Calculated properties

At the PBEsol level, Ru$_{6}$Ta$_{3}$Ti$_{2}$W in Imm2, no. 44 shows a density of states within about 0.4 eV of the Fermi level of 0.633 states/eV per atom and an energy of mixing from Ta5WRu6 and Ti5WRu6 in the Immm structure of 26.55 meV/atom.
According to LDA, GeNiRu$_{3}$Si$_{2}$Zr$_{2}$ in Amm2, no. 38 has a computed band gap of 0.00 eV.